Simulation summary

According to rev-vdW-DF2//r2SCAN+rVV10, the ligand transfer F* + BF2Cl → Cl* + BF3, which hands Cl to a top Si atom (originally bonded to 3 O and 1 F) on α-cristobalite SiO₂(101) at a surface fluorine density of 4.9 nm⁻² (A = 1.63 nm² per surface cell) (remark: r2SCAN+rVV10 missed its lab check on barriers) has an activation barrier relative to the adsorbed state of 1.24 eV, a TS energy relative to separated reactants of 1.02 eV, an Ea,rev (from the adsorbed products) of 1.33 eV and an overall barrier including desorption (largest rise from any state to a later one) of 1.24 eV.